Computed values

At the rev-vdW-DF2 level, Au substituting for Pd (next to 10 Pd and 2 Sn) in Pd5Sn (R32) (1 in 20) shows an average DOS within approximately ±0.4 eV of the Fermi level of 0.737 states/eV per atom.
According to LDA, substitutional ruthenium on the iridium site (site 1 of 2) in tetragonal Sc4Ir3Ni (I4/mmm) (1 in 12) has an average DOS within approximately ±0.4 eV of the Fermi level of 0.442 states/eV per atom.
At the r²SCAN level, neutral molybdenum on the cobalt site (site 2 of 2) in orthorhombic Mo2Ru3Co3 (Amm2) (32-atom cell) shows an average DOS within approximately ±0.4 eV of the Fermi level of 0.884 states/eV per atom.
According to GGA-PBEsol, substitutional hafnium on the zirconium site (8-fold site) in hexagonal Zr5Pb3 (P63/mcm) (5% Hf) has an average DOS within approximately ±0.4 eV of the Fermi level of 0.709 states/eV per atom.
At the GGA-PBEsol level, hexagonal Ti3ZnN2 (P63/mmc) shows an average DOS within approximately ±0.4 eV of the Fermi level of 0.486 states/eV per atom.
At the r2SCAN+D3(BJ)-ATM level, a neutral Hf vacancy (14-fold site) in Hf3InN (Cmcm) (30-atom cell) shows an average DOS within approximately ±0.4 eV of the Fermi level of 0.479 states/eV per atom.
According to r²SCAN, substitutional cadmium on the cobalt site in CsCl-type CoAl (1 in 16) has an average DOS within approximately ±0.4 eV of the Fermi level of 0.396 states/eV per atom, an electron spin polarization in an energy window around EF of 37.28 %, a total spin magnetic moment of the cell of 6.21 Bohr magnetons and a max. atomic spin moment ms of 0.654 Bohr magnetons.
At the rMS-RPBEl level, substitutional aluminum on the platinum site in cubic MgHfPtZn (F-43m) (25% Al) shows an average DOS within approximately ±0.4 eV of the Fermi level of 0.332 states/eV per atom.
At the GGA-PBEsol level, monoclinic Ba8Pt3Pd2 (C2/m) shows an average DOS within approximately ±0.4 eV of the Fermi level of 0.524 states/eV per atom.
At the HSE03 level, substitutional bismuth on the tantalum site (next to 3 Se and 3 Te) in trigonal TaWSe3Te (P3m1) (1 in 8) (remark: doubtful: the cells may differ in a second way, such as a distortion that only some of them made, so their differences needn't come from the stated change) shows an average DOS within approximately ±0.4 eV of the Fermi level of 0.273 states/eV per atom.
At the r2SCAN+D4 level, tetragonal SrMg2AuGa (I4mm) shows an average DOS within approximately ±0.4 eV of the Fermi level of 0.555 states/eV per atom.
At the r²SCAN level, monoclinic Sc2PtRh7In6 (Pm) (remark: doubtful: the cells may differ in a second way, such as a distortion that only some of them made, so their differences needn't come from the stated change) shows an average DOS within approximately ±0.4 eV of the Fermi level of 0.330 states/eV per atom.
According to HSE12, Au substituting for Pt in CaLaPt4 (F-43m) (1 in 16) has an average DOS within approximately ±0.4 eV of the Fermi level of 0.434 states/eV per atom.
At the r2SCAN+SOC level, substitutional fluorine on the boron site in AlB2-type YB2 (P6/mmm) (1 in 36) shows an average DOS within approximately ±0.4 eV of the Fermi level of 0.301 states/eV per atom.
According to r2SCAN+D4+SOC, substitutional carbon on the nitrogen site in monoclinic Sr6AuN (C2/m) (1 in 4) has an average DOS within approximately ±0.4 eV of the Fermi level of 0.752 states/eV per atom.
At the r2SCAN+rVV10 level, substitutional lead on the indium site in tetragonal MnPd6In (P4/mmm) (1 in 4) shows an average DOS within approximately ±0.4 eV of the Fermi level of 0.710 states/eV per atom, an electron spin polarization in an energy window around EF of -5.12 %, a total spin magnetic moment of the cell of 18.6 Bohr magnetons and a max. atomic spin moment ms of 4.209 Bohr magnetons.
According to r²SCAN, hexagonal La6RhZn2 (P-62m) has an average DOS within approximately ±0.4 eV of the Fermi level of 1.199 states/eV per atom.
According to HSE, a neutral P vacancy in YbNi4P2 (P42/mnm) (28-atom cell) has an average DOS within approximately ±0.4 eV of the Fermi level of 0.497 states/eV per atom.
According to HSE06+D3(BJ), substitutional bismuth on the tantalum site in 2H-TaS2 (5.56% Bi) (remark: doubtful: the cells may differ in a second way, such as a distortion that only some of them made, so their differences needn't come from the stated change) has an average DOS within approximately ±0.4 eV of the Fermi level of 0.345 states/eV per atom.
According to GGA-PBEsol, tetragonal HfPd5In4 (P4/mmm) has an average DOS within approximately ±0.4 eV of the Fermi level of 0.385 states/eV per atom.
According to HSE12s, substitutional strontium on the lanthanum site (13-fold site) in tetragonal Mg3La4Y (P4/mmm) (1 in 16) has an average DOS within approximately ±0.4 eV of the Fermi level of 1.033 states/eV per atom.
At the HSE level, neutral aluminum on the gold site (13-fold site) in rhombohedral SrMg2Au4Al (R-3m) (32-atom cell) shows an average DOS within approximately ±0.4 eV of the Fermi level of 0.310 states/eV per atom.
At the r²SCAN level, substitutional gold on the zinc site (site 2 of 3) in tetragonal Ca2Pt3PdZn4 (P-4m2) (1 in 16) shows an average DOS within approximately ±0.4 eV of the Fermi level of 0.289 states/eV per atom.
At the LDA level, orthorhombic TaMoCo5Al (Amm2) shows an average DOS within approximately ±0.4 eV of the Fermi level of 0.868 states/eV per atom.
At the GGA-PBEsol level, a neutral tin-site vacancy (site 2 of 2) in monoclinic GeSiCSn (Pm) (32-atom cell) shows an average DOS within approximately ±0.4 eV of the Fermi level of 0.225 states/eV per atom.
According to HSE, tetragonal ScMnFeB2 (I-4m2) has an average DOS within approximately ±0.4 eV of the Fermi level of 0.359 states/eV per atom, an electron spin polarization in an energy window around EF of -13.41 % and a max. atomic spin moment ms of 2.667 Bohr magnetons.
According to optB88-vdW, the neutral carbon self-interstitial in monoclinic HfTa4VC4 (P2/m) (30-atom cell) has an average DOS within approximately ±0.4 eV of the Fermi level of 0.396 states/eV per atom.
According to rVV10, CdI2-type ZrTe2 has an average DOS within approximately ±0.4 eV of the Fermi level of 0.341 states/eV per atom.
According to GGA-PBEsol, rhombohedral Ni3Cu3Al2 (R3m) has an average DOS within approximately ±0.4 eV of the Fermi level of 0.538 states/eV per atom.
According to r²SCAN, substitutional gold on the platinum site in L12 Pt3Ag (1 in 24) has an average DOS within approximately ±0.4 eV of the Fermi level of 0.802 states/eV per atom.
At the mBEEF level, substitutional tin on the magnesium site (next to 3 Mg, 3 Pd and 1 Zn) in trigonal Mg6Pd2Zn (P-3m1) (1 in 24) shows an average DOS within approximately ±0.4 eV of the Fermi level of 0.294 states/eV per atom.
According to r2SCAN+SOC, substitutional platinum on the niobium site in WC-type NbN (1 in 18) has an average DOS within approximately ±0.4 eV of the Fermi level of 0.129 states/eV per atom.